r2SCAN+rVV10//rev-vdW-DF2 gives Mo–Br bond scission in MoBr* to give Mo* and Br* on Si-terminated hexagonal MoSi$_2$(10-11) (remark: the same calculation in rev-vdW-DF2 missed its lab check; no saddle, and the path may rise further; the top lies below the separated reactants or products) a top of the proposed energy profile, referenced to the adsorbed reactant of 0.87 eV.

rev-vdW-DF2 gives the splitting of surface-bound WCl$_6$ into adsorbed WCl$_5$ and one chlorine adatom on the silicon-terminated (112) face of tetragonal WSi$_2$ precovered with 7.2 hydrogen atoms per square nanometer (1.24 nm² cell) (remark: this method missed its lab check on clean surfaces' barriers; the layer rearranges into a higher form than its reference, and a lower one may exist; a ligand has nearly left the adsorbed molecule; no saddle, and the path may rise further) a top of the proposed energy profile, referenced to the adsorbed reactant of 0.21 eV.

rev-vdW-DF2 gives SiI$_3$N(CH$_3$)$_2$(a) → SiI$_2$N(CH$_3$)$_2$(a) + I(a) on the Si-terminated (110) face of Mo$_5$Si$_3$ (remark: this method missed its lab check; no saddle was found on the path) a top of the proposed energy profile, referenced to the adsorbed reactant of 0.05 eV and an apparent barrier along the proposed path, referenced to the gas-phase reactant of -0.98 eV.

optB88-vdW//rev-vdW-DF2 predicts that the reaction Rh(C2H4)2(acac)* → Rh(C2H4)(acac)* + C2H4* on Rh(111) precovered with 10.2 Si per nm² (1.57 nm² cell, acac: acetylacetonate) (remark: the same calculation in rev-vdW-DF2 missed its lab check on clean surfaces' barriers; the surface itself rearranges; a bond is so stretched that an adsorbate may be little more than its pieces; an adsorbed state may be short-lived; no saddle was found on the path; further bonds break past the saddle) has a top of the proposed energy profile, referenced to the adsorbed reactant of 0.55 eV.

optB88-vdW//rev-vdW-DF2 gives the reaction Al(CH3CH(CH2)CH3)2(hfac)* → Al(CH3CH(CH2)CH3)(hfac)* + CH3CH(CH2)CH3* on Al/Cu-terminated θ-CuAl2(101) (hfac: hexafluoroacetylacetonate) (remark: the same calculation in rev-vdW-DF2 missed its lab check; the surface itself rearranges; the barrier may be far too high, as the top wasn't joined to the reactant; no saddle, as the path falls straight to the products; further bonds break past the saddle) a top of the proposed energy profile, referenced to the adsorbed reactant of 0.38 eV.

r2SCAN+rVV10//rev-vdW-DF2 gives *Mo(PF$_3$)$_2$ → *Mo(PF$_3$) + *PF$_3$ on β-Mo$_2$N(001) (Mo/N-terminated) (remark: the same calculation in rev-vdW-DF2 missed its lab check; the barrier may be far too high, as the path may not begin at the reactant's lowest pose; no saddle, as the path falls straight to the products) a top of the proposed energy profile, referenced to the adsorbed reactant of 0.93 eV.

optB88-vdW//rev-vdW-DF2 predicts that surface Al(CH$_3$)$_3$ splitting into Al(CH$_3$)$_2$ and CH$_3$, all adsorbed, on Al/Co-terminated CoAl(110) precovered with 6.6 CO per nm² (0.91 nm² cell) (remark: the same calculation in rev-vdW-DF2 missed its lab check on clean surfaces' barriers; an adsorbed state may be short-lived; the layer rearranges into a higher form than its reference, and a lower one may exist; no saddle, as the path falls straight to the products; DFT didn't follow the whole path) has a top of the proposed energy profile, referenced to the adsorbed reactant of 0.07 eV.

rev-vdW-DF2 gives surface Al(C$_2$H$_5$)$_3$ splitting into Al(C$_2$H$_5$)$_2$ and C$_2$H$_5$, all adsorbed, on Al/Rh-terminated RhAl(110) precovered with 3.0 CH$_2$CHCH$_2$ per nm² (1.01 nm² cell) (remark: this method missed its lab check on clean surfaces' barriers; it may split as it lands; the barrier may be too high, as the path starts above the reactants' lowest state; no saddle was found on the path) a top of the proposed energy profile, referenced to the adsorbed reactant of 0.39 eV.

RPBE//rev-vdW-DF2 predicts that SiH$_3$N(CH$_3$)$_2$(ads) → SiH$_2$N(CH$_3$)$_2$(ads) + H(ads) on Si-terminated CoSi$_2$(111), CH$_2$CHCH$_2$-precovered at 6.3 nm⁻² (1.12 nm² cell) (remark: the surface itself rearranges; the search may have missed a lower arrangement of the layer; no saddle, and the path may rise further; the reactant is unbound in this method, so this means little) has a top of the proposed energy profile, referenced to the adsorbed reactant of 2.60 eV.

r2SCAN+rVV10//rev-vdW-DF2 gives Al(CH$_3$CH(CH$_2$)CH$_3$)(CH$_3$)* → Al(CH$_3$)* + CH$_3$CH(CH$_2$)CH$_3$* on the Al-terminated D0_23-ZrAl$_3$(110) surface (remark: the same calculation in rev-vdW-DF2 missed its lab check; no saddle, as the path falls straight to the products; the top lies below the separated reactants or products) a top of the proposed energy profile, referenced to the adsorbed reactant of -0.02 eV.

rev-vdW-DF2 gives the reaction Al(iPr-amd)(CH3)2* → Al(iPr-amd)(CH3)* + CH3* on Co(0001) (iPr-amd: N,N'-diisopropylacetamidinate) (remark: this method missed its lab check; no saddle, as the path falls straight to the products) a top of the proposed energy profile, referenced to the adsorbed reactant of 0.12 eV and an apparent barrier along the proposed path, referenced to the gas-phase reactant of -0.97 eV.

optB88-vdW//rev-vdW-DF2 predicts that the cleavage of one Cl atom from adsorbed SiCl2CH3 to form SiClCH3* and Cl* on the Sc/Si termination of ScSi(010) (axes chosen so that c < a < b) (remark: the same calculation in rev-vdW-DF2 missed its lab check; no saddle was found on the path; a reactant or product has no intact minimum; further bonds break past the saddle) has a top of the proposed energy profile, referenced to the adsorbed reactant of 0.00 eV.

r2SCAN+rVV10//rev-vdW-DF2 predicts that the reaction BH3* → BH2* + H* on Ir(211) precovered with 3.7 B per nm² (1.09 nm² cell) (remark: the same calculation in rev-vdW-DF2 missed its lab check on clean surfaces' barriers; a bond is so stretched that an adsorbate may be little more than its pieces; an adsorbed state may be short-lived; no saddle was found on the path; the top lies below the separated reactants or products) has a top of the proposed energy profile, referenced to the adsorbed reactant of 0.14 eV.

rev-vdW-DF2 predicts that Zn(N(CH$_3$)$_2$)(C$_2$H$_5$)_ads → Zn(C$_2$H$_5$)_ads + N(CH$_3$)$_2$_ads on W(110) (remark: this method missed its lab check; no saddle, as the path falls straight to the products) has a top of the proposed energy profile, referenced to the adsorbed reactant of 0.02 eV.

optB88-vdW//rev-vdW-DF2 gives the reaction Co(tmeda)Cl2* → Co(tmeda)Cl* + Cl* on Co/Si-terminated CoSi(100) precovered with 2.6 N(CH3)2 per nm² (1.56 nm² cell, tmeda: tetramethylethylenediamine) (remark: the same calculation in rev-vdW-DF2 missed its lab check on clean surfaces' barriers; an adsorbed state may be short-lived; no saddle was found on the path) a top of the proposed energy profile, referenced to the adsorbed reactant of 0.15 eV.

optB88-vdW//rev-vdW-DF2 predicts that the AlI$_3$* → AlI$_2$* + I* step on Al/Ni-terminated NiAl(110) carrying 3.0 preadsorbed N,N'-dimethylacetamidinate (Me-amd) ligands per nm² (1.64 nm² cell, Me-amd: N,N'-dimethylacetamidinate) (remark: the same calculation in rev-vdW-DF2 missed its lab check on clean surfaces' barriers; a pose with a barely broken bond is lower; an adsorbed state may be short-lived; it may split as it lands; no saddle, as the path falls straight to the products) has a top of the proposed energy profile, referenced to the adsorbed reactant of 0.40 eV.

r2SCAN+rVV10//rev-vdW-DF2 gives the reaction Ti(HCl)CpNCl* → TiCpNCl* + HCl* on N/Ti-terminated TiN(100) (remark: the same calculation in rev-vdW-DF2 missed its lab check; no saddle was found on the path; a reactant or product has no intact minimum) a top of the proposed energy profile, referenced to the adsorbed reactant of 0.27 eV.

rev-vdW-DF2 gives MoO$_2$Br$_2$* dissociation into MoOBr$_2$* and O* on Si-terminated Mo$_3$Si(110) with 7.4 preadsorbed Br atoms per nm² (1.35 nm² cell) (remark: this method missed its lab check on clean surfaces' barriers; the layer rearranges into a higher form than its reference, and a lower one may exist; no saddle, and the path may rise further) a top of the proposed energy profile, referenced to the adsorbed reactant of 0.64 eV.

RPBE//rev-vdW-DF2 predicts that the dissociation step Mo(CH$_2$CHCH$_2$)$_4$(ad) → Mo(CH$_2$CHCH$_2$)$_3$(ad) + CH$_2$CHCH$_2$(ad) on Mo(110) precovered with 2.9 × 10¹⁴ CH$_2$CHCH$_2$/cm² (1.75 nm² cell) (remark: the layer rearranges into a higher form than its reference, and a lower one may exist; the search may have missed a lower arrangement of the layer; no saddle, and the path may rise further; the reactant is unbound in this method, so this means little) has a top of the proposed energy profile, referenced to the adsorbed reactant of 0.00 eV.

RPBE//rev-vdW-DF2 predicts that the reaction AlH(CH3)2* → AlH(CH3)* + CH3* on Al-terminated γ-TiAl(110) precovered with 3.7 CH3CH(CH3)O per nm² (1.37 nm² cell) (remark: an adsorbed state may be short-lived; the layer rearranges into a higher form than its reference, and a lower one may exist; the search may have missed a lower arrangement of the layer; the barrier may be far too high, as the top wasn't joined to the reactant; no saddle, as the path falls straight to the products; further bonds break past the saddle) has a top of the proposed energy profile, referenced to the adsorbed reactant of 1.02 eV.

r2SCAN+rVV10//rev-vdW-DF2 predicts that the reaction Al(N(CH3)2)(Cp)* → Al(Cp)* + N(CH3)2* on Al/Cu-terminated η2-CuAl(001) (axes b < c < a) (remark: the same calculation in rev-vdW-DF2 missed its lab check; no saddle was found on the path) has a top of the proposed energy profile, referenced to the adsorbed reactant of 0.84 eV.

optB88-vdW//rev-vdW-DF2 predicts that the Hf(NH)F2*-to-Hf(HF)NF* step over the Hf/N-terminated HfN(100) facet (remark: the same calculation in rev-vdW-DF2 missed its lab check; probably too high; no saddle, and the path may rise further) has a top of the proposed energy profile, referenced to the adsorbed reactant of 2.69 eV.

r2SCAN+rVV10//rev-vdW-DF2 gives the reaction Si$_2$H$_6$* → 2 SiH$_3$* on Si-terminated TaSi$_2$(10-12) precovered with 6.5 I per nm² (1.53 nm² cell) (remark: the same calculation in rev-vdW-DF2 missed its lab check on clean surfaces' barriers; the surface itself rearranges; an adsorbed state may be short-lived; the layer rearranges into a higher form than its reference, and a lower one may exist; the search may have missed a lower arrangement of the layer; no saddle, and the path may rise further) a top of the proposed energy profile, referenced to the adsorbed reactant of 1.65 eV.

optB88-vdW//rev-vdW-DF2 gives bond scission in Al(C$_2$H$_5$)$_3$* to give Al(C$_2$H$_5$)$_2$* and C$_2$H$_5$* on Al-terminated Al$_3$Ta(110) with a pre-existing Ta adlayer of 17.9 atoms per nm² (1.4 nm² cell) (remark: the same calculation in rev-vdW-DF2 missed its lab check on clean surfaces' barriers; an adsorbed state may be short-lived; it may split as it lands; no saddle, as the path falls straight to the products; the top lies below the separated reactants or products) a top of the proposed energy profile, referenced to the adsorbed reactant of -0.08 eV.